Computed values

Crystal & Symmetry & Theory & Shear modulus [GPa] & Young's modulus E [GPa] \\
\hline
Mn12Ge5 & I4/m & DFT (r2SCAN) & 44 & 110 \\
La2FeCrO6 & P21/c & r2SCAN+U & 89 & 230 \\